Computed values

| crystal | system | functional | remark | dissociation energy at 0 K [eV] |
|---|---|---|---|---|
| gas-phase dissociation Al(tBu) → Al + tBu | - | CCSD(T)//ωB97X-D3(BJ) | not checked against measurements | 2.50 |
| HfOI → HfO + I (gas phase) | - | B2GP-PLYP-D3(BJ)//ωB97X-D3(BJ) | not checked against measurements | 2.91 |
| the gas-phase dissociation CH2BrI → CHBrI + H | - | PBE0-D3(BJ)//ωB97X-D3(BJ) | not checked against measurements | 3.94 |
| gas-phase dissociation HNEt2 → CH3CHNHCH2CH3 + H | parent molecule: diethylamine | B2GP-PLYP-D3(BJ)//ωB97X-D3(BJ) | not checked against measurements | 3.78 |